w-indium mononitride, Zn in an interstitial position (Zn_i) / HSE06 + a hydrogenic model with r2SCAN's band mass (remark: an unsure finite-size correction; a lower state may be missing; this method missed its lab check) / (2+/+) level relative to the valence band maximum: 0.66 eV / (2+/+) level's depth below the conduction band minimum: 0.02 eV / (+/0) level relative to the valence band maximum: 0.68 eV / (+/0) level's depth below the conduction band minimum: 0.00 eV
indium gallium zinc oxide (P2/m), Li–W complex (Li_Zn–W_In), ordered cation arrangement, most stable geometry at each charge q / r²SCAN (remark: its two charges lie on unlike sites or axes; not checked against measurements) / (2+/+) level relative to the valence band maximum: 1.47 eV / d(ET − EV)/dp, +2/+1 level: -39 meV/GPa / pressure dependence of the (+2/+1) level depth below EC, d(EC − ET)/dP: 59 meV/GPa
alpha-quartz silicon(IV) oxide (P3221), As–vacancy complex (As_Si–V_O), net magnetization 0 μB (q = +1), 1 μB (q = 0), metastable geometry for q = +1 / HSE06 / (+/0) level relative to the valence band maximum: 4.52 eV / (+/0) level's depth below the conduction band minimum: 3.30 eV
Ti adatom on free-standing monolayer 2H-WS2 / r2SCAN+rVV10+SOC (remark: the same atoms are lower as another defect; such values missed their lab check) / (+/0) level relative to the valence band maximum: 1.06 eV / (+/0) level's depth below the conduction band minimum: 0.65 eV / Fermi-level position of the +1/0 charge-state transition, with the vacuum level as zero: -4.66 eV / (0/-) level relative to the valence band maximum: 2.04 eV / (0/-) level's depth below the conduction band minimum: -0.33 eV / Fermi-level position of the 0/-1 charge-state transition, with the vacuum level as zero: -3.68 eV
zinc-blende ZnSe, Si at the Zn position (Si_Zn) / HSE06 (remark: the host's gap may be too narrow) / (2+/0) level relative to the valence band maximum: 1.82 eV / (2+/0) level's depth below the conduction band minimum: 0.61 eV
cristobalite-like germanium(IV) selenide (I-42d), Ta at the Ge position (Ta_Ge) / HSE06 (remark: spin-orbit coupling matters here, and is left out; less sure for a partly filled d or f shell; a charge may not be stable; the host's gap may be too narrow; this method missed its lab check) / (0/-) level relative to the valence band maximum: 1.72 eV / (0/-) level's depth below the conduction band minimum: 0.76 eV / (-/2-) level relative to the valence band maximum: 1.87 eV / (-/2-) level's depth below the conduction band minimum: 0.61 eV
tetragonal perovskite barium metatitanate, Co at the Ti position (Co_Ti) / HSE06 (remark: the perfect host is probably unstable at 0 K; less sure for a partly filled d or f shell; the host's gap is unsure; this method missed its lab check) / (3+/-) level relative to the valence band maximum: 0.50 eV / (3+/-) level's depth below the conduction band minimum: 2.86 eV / (-/2-) level relative to the valence band maximum: 1.25 eV / (-/2-) level's depth below the conduction band minimum: 2.12 eV
Al-for-W substitution in a freestanding 2H-phase WSe2 monolayer / HSE06 (remark: such values missed their lab check) / (-/2-) level relative to the valence band maximum: 1.97 eV / (-/2-) level's depth below the conduction band minimum: 0.11 eV / Fermi-level position of the -1/-2 charge-state transition, with the vacuum level as zero: -3.50 eV
diamond cubic elemental silicon (Fd-3m), As in an interstitial position (As_i) / DD-RSH-CAM (remark: a lower state may be missing; this method missed its lab check) / (+/0) level relative to the valence band maximum: 0.54 eV / (+/0) level's depth below the conduction band minimum: 0.55 eV / (0/-) level relative to the valence band maximum: 0.88 eV / (0/-) level's depth below the conduction band minimum: 0.21 eV
anatase TiO2 (I41/amd), interstitial Co / DD-RSH-CAM (remark: a lower state may be missing; less sure for a partly filled d or f shell; an unsure finite-size correction; this method missed its lab check) / (5+/4+) level relative to the valence band maximum: 0.35 eV / (5+/4+) level's depth below the conduction band minimum: 4.31 eV
α-germanium(II) selenide (Pnma), Sb at the Ge position (Sb_Ge) / HSE06 (remark: this method missed its lab check) / (+/-) level relative to the valence band maximum: 1.10 eV / (+/-) level's depth below the conduction band minimum: 0.27 eV
alpha-trisilicon tetranitride, Al in an interstitial position (Al_i) / DD-RSH-CAM (remark: a lower state may be missing; this method missed its lab check) / (3+/2+) level relative to the valence band maximum: 2.53 eV / (3+/2+) level's depth below the conduction band minimum: 4.72 eV
wurtzite cadmium monosulfide, N in an interstitial position (N_i) / DD-RSH-CAM (remark: a lower state may be missing; this method missed its lab check) / (2+/+) level relative to the valence band maximum: 0.39 eV / (2+/+) level's depth below the conduction band minimum: 2.42 eV / (+/0) level relative to the valence band maximum: 1.80 eV / (+/0) level's depth below the conduction band minimum: 1.01 eV / (0/-) level relative to the valence band maximum: 2.65 eV / (0/-) level's depth below the conduction band minimum: 0.16 eV
sinoite (disilicon dinitride oxide), Co at the Si position (Co_Si), global-minimum configuration found for each charge state / r²SCAN (remark: not checked against measurements) / (0/-) level relative to the valence band maximum: 1.24 eV / d(ET − EV)/dp, 0/-1 level: 22 meV/GPa / pressure dependence of the (0/-1) level depth below EC, d(EC − ET)/dP: 45 meV/GPa
an extra La atom in hydrogenated amorphous silicon nitride (SiN:H) with 20% H, mean over cells' lowest sites / r2SCAN+rVV10 on r2SCAN geometries (remark: not checked against measurements; the glass is a bond-switching model; charge or spin leaves the guest in some cells; the guest binds to a flaw of the glass in some cells) / (+/0) level relative to the valence band maximum: 3.07 eV
β-gallium sesquioxide, Te at the O position (Te_O), at the O site with 3 Ga neighbors (average distance 1.91 Å), spin moment 1 μB in the +5 charge state and 0 μB in the +4 charge state / r²SCAN (remark: it has rearranged away from the named sites; one charge is never the lowest (negative U); the same atoms are lower as another defect; an unsure charge correction; this method missed its lab check) / (5+/4+) level relative to the valence band maximum: 0.30 eV / (5+/4+) level's depth below the conduction band minimum: 2.72 eV
monoclinic hafnium(IV) oxide (P21/c), Mg–vacancy complex (Mg_Hf–V_O), global-minimum configuration found for each charge state / DD-r2SCAN (remark: a doubtful electronic state; its two charges lie on unlike sites or axes; not checked against measurements) / (0/-) level relative to the valence band maximum: 4.87 eV / d(ET − EV)/dp, 0/-1 level: 10 meV/GPa / pressure dependence of the (0/-1) level depth below EC, d(EC − ET)/dP: -3 meV/GPa
ferroelectric orthorhombic zirconium(IV) oxide, P at the Zr position (P_Zr) / DD-RSH-CAM (remark: this method missed its lab check) / (+/-) level relative to the valence band maximum: 4.26 eV / (+/-) level's depth below the conduction band minimum: 2.21 eV
an adatom of H on free-standing monolayer 1T-SnSe2 / HSE06 (remark: a shallow level, mostly set by the cell's size; depends on the cell's size; such values missed their lab check) / (+/0) level relative to the valence band maximum: 1.17 eV / (+/0) level's depth below the conduction band minimum: 0.35 eV / Fermi-level position of the +1/0 charge-state transition, with the vacuum level as zero: -5.41 eV
3C-SiC (F-43m), interstitial Ti / G₀W₀@r2SCAN + r2SCAN relaxation energies (remark: a lower state may be missing; less sure for a partly filled d or f shell; an unsure finite-size correction; not converged with the cell's size; not checked against measurements) / (4+/3+) level relative to the valence band maximum: 0.85 eV
Hf-substitutional Ni in freestanding ML 1T-HfS2 / dielectric-dependent range-separated hybrid r2SCAN (remark: such values missed their lab check) / (-/2-) level relative to the valence band maximum: 1.72 eV / (-/2-) level's depth below the conduction band minimum: 1.34 eV / Fermi-level position of the -1/-2 charge-state transition, with the vacuum level as zero: -5.78 eV
Sb adatom on a freestanding 1T-phase PtS2 monolayer / r2SCAN+rVV10+SOC (remark: such values missed their lab check) / (0/-) level relative to the valence band maximum: 1.24 eV / (0/-) level's depth below the conduction band minimum: 0.77 eV / Fermi-level position of the 0/-1 charge-state transition, with the vacuum level as zero: -5.36 eV
B-ditantalum pentoxide (C2/c), F in an interstitial position (F_i) / r2SCAN with HSE06 band edges (remark: a lower state may be missing; the guest may have taken a host atom's site; the host's gap is unsure; the carriers probably lie mostly on the host's atoms) / (3+/2+) level relative to the valence band maximum: 1.21 eV / (3+/2+) level's depth below the conduction band minimum: 3.54 eV / (2+/+) level relative to the valence band maximum: 1.45 eV / (2+/+) level's depth below the conduction band minimum: 3.29 eV / (+/-) level relative to the valence band maximum: 2.01 eV / (+/-) level's depth below the conduction band minimum: 2.73 eV
hafnium(IV) silicate (I41/amd), H in an interstitial position (H_i) / G₀W₀@r2SCAN + r2SCAN relaxation energies (remark: a lower state may be missing; the host's gap may be too narrow; not converged with the cell's size; not checked against measurements) / (+/-) level relative to the valence band maximum: 5.18 eV
an extra K atom in hydrogenated amorphous carbon (a-C:H) with 36% H, mean over cells' lowest sites / r2SCAN+rVV10 on r2SCAN geometries (remark: not checked against measurements; the glass is a bond-switching model; charge or spin leaves the guest in some cells; an electronic state is unsure) / (+/0) level relative to the valence band maximum: 1.68 eV
O_Bi defect in a free-standing BiOCl monolayer / r2SCAN+rVV10 (remark: the carrier is lower when delocalised; one charge is never the lowest in HSE06 (negative U); such values missed their lab check) / (+/0) level relative to the valence band maximum: -0.36 eV / (+/0) level's depth below the conduction band minimum: 3.56 eV / Fermi-level position of the +1/0 charge-state transition, with the vacuum level as zero: -8.07 eV
Sn-substitutional Cd in freestanding ML 1T-SnS2 / r2SCAN+rVV10+SOC (remark: one charge is never the lowest in HSE06 (negative U); such values missed their lab check) / (0/-) level relative to the valence band maximum: 1.07 eV / (0/-) level's depth below the conduction band minimum: 0.88 eV / Fermi-level position of the 0/-1 charge-state transition, with the vacuum level as zero: -6.04 eV / (-/2-) level relative to the valence band maximum: 1.69 eV / (-/2-) level's depth below the conduction band minimum: 0.27 eV / Fermi-level position of the -1/-2 charge-state transition, with the vacuum level as zero: -5.42 eV
2H-moly disulfide (P63/mmc), Fe in an interstitial position (Fe_i) / DD-RSH-CAM (remark: a lower state may be missing; less sure for a partly filled d or f shell; this method missed its lab check) / (2+/-) level relative to the valence band maximum: 1.27 eV / (2+/-) level's depth below the conduction band minimum: 0.19 eV
alpha-aluminum(III) oxide, Ar in an interstitial position (Ar_i) / r2SCAN with HSE06 band edges (remark: the carriers may be the host's own; a lower state may be missing; the guest may have taken a host atom's site; an unsure finite-size correction; the host's gap may be too narrow; the carriers probably lie mostly on the host's atoms) / (3+/2+) level relative to the valence band maximum: 1.62 eV / (3+/2+) level's depth below the conduction band minimum: 6.49 eV
CuAu-ordered GaAlAs2 (P-4m2), Cd at the Ga position (Cd_Ga), chemically ordered alloy / DD-RSH-CAM (remark: may be too deep; this method missed its lab check) / (0/-) level relative to the valence band maximum: 0.37 eV / (0/-) level's depth below the conduction band minimum: 1.66 eV
an adatom of Au on free-standing monolayer 1T-ZrSe2 / r2SCAN+rVV10+SOC (remark: such values missed their lab check) / (+/0) level relative to the valence band maximum: 0.45 eV / (+/0) level's depth below the conduction band minimum: 0.24 eV / Fermi-level position of the +1/0 charge-state transition, with the vacuum level as zero: -5.39 eV / (0/-) level relative to the valence band maximum: 0.70 eV / (0/-) level's depth below the conduction band minimum: -0.01 eV / Fermi-level position of the 0/-1 charge-state transition, with the vacuum level as zero: -5.13 eV
hafnium zirconate (P21), Si at the Hf position (Si_Hf), chemically ordered alloy / G₀W₀@r2SCAN + r2SCAN relaxation energies (remark: a charge may not be stable; the host's gap may be too narrow; not converged with the cell's size; not checked against measurements) / (-/2-) level relative to the valence band maximum: 5.13 eV